We ran r²SCAN+rVV10 on Ni2VS3 (P21/m) and found that its Bader partial charge averaged over Ni sites is 0.36 e, its Bader partial charge averaged over V sites is 1.44 e and its Bader partial charge averaged over S sites is -0.72 e.
When K2H4TeO6 (C2/c) is calculated with r²SCAN+rVV10, the K 3p electron count per atom (filled states) is 6.0, the K 3p-band center vs. VBM (occupied states) is -11.08 eV, the H 1s electron count per atom (filled states) is 0.3, the H 1s-band center vs. VBM (occupied states) is -5.70 eV, the Te 5s electron count per atom (filled states) is 0.7 and the Te 5s-band center vs. VBM (occupied states) is -9.47 eV.